- HoCoC2 in Amm2: r²SCAN mass per unit volume 8.80 g/cm³, decomposition energy (negative if stable) -65 meV atom⁻¹, density of states at the Fermi energy 0.35 per eV per atom
- ZnSc3InGa4TiO15 in C2/m, (100) surface plane: r²SCAN energy of adsorption of H2O -0.76 eV
- PdSn2 in Cmce, (311) surface plane: r²SCAN E_vac − EF 4.43 eV
- KLa4Ti12Bi18 in Fmm2: r²SCAN+rVV10 (remark: the magnetic order is undecided) maximum atomic magnetic moment μ_max 0.08 μB, magnetization 0.01 T, spin polarization ratio at the Fermi energy (absolute value) 2 %
- ZrTiWN4 in P2/m: r²SCAN K0 222 GPa
- NbAsO4 in Pnma: r²SCAN+D4 modulus of elasticity in shear 47 GPa, E-modulus 112 GPa
- Ga2Al2Ge3SiSe4 in R3m, (0001) surface plane, against: TiO2: HSE06, as a correction to r²SCAN+rVV10 ionization energy I from DFT-HSE06 5.21 eV, HSE06 electron affinity 3.87 eV
- BHS in R3m: r²SCAN+rVV10 mass per unit volume 1.90 g/cm³, decomposition energy (negative if stable) 34 meV atom⁻¹, crystal binding energy relative to isolated atoms 4.29 eV/atom